Simulation summary

At the derived from AFQMC on cohesion (with the RPA's size correction) level, orthorhombic silicon(IV) selenide shows an electron correlation contribution to the cohesive energy of 1.71 eV/atom.

According to derived from AFQMC on cohesion (with the RPA's size correction), LN-type zinc tin trioxide has an electron correlation contribution to the cohesive energy of 1.96 eV/atom.

According to derived from AFQMC on cohesion (with the RPA's size correction), α-quartz SiO2 (P3221) has an electron correlation contribution to the cohesive energy of 1.88 eV/atom.

At the derived from AFQMC on cohesion (with the RPA's size correction) level, B1 zinc monoxide shows an electron correlation contribution to the cohesive energy of 1.64 eV/atom.